Calculated properties

2H-MoS2 (space group P63/mmc) with Br replacing 1.56% of the S atoms (5.8×10²⁰ cm⁻³), bulk, supercell with neutral dopants, fixed undoped r2SCAN+rVV10 lattice, Wyckoff site symmetry m, spin-orbit coupling omitted by TASK on r2SCAN+rVV10 geometries (remark: not checked against measurements; another form is close in energy, and other methods may prefer it) -> energy of the conduction valley at K relative to the valley between Γ and K (undoped host) -0.072 eV, change on doping in the energy of the conduction valley at K relative to the valley between Γ and K 0.032 eV